Calculated properties

Ga5PBi2Sb2 in R3m by r2SCAN+rVV10+SOC → mean density of states in a window of roughly ±0.2 eV centred on EF 0.060 states/eV per atom
YZrIr2Al in I-4m2, +2.4% uniaxial strain along [001], other dimensions held by mBEEF → mean density of states in a window of roughly ±0.2 eV centred on EF 0.697 states/eV per atom, energy relative to the unstrained structure 8.198 meV/atom, σ (uniaxial, tension positive) 5.464 GPa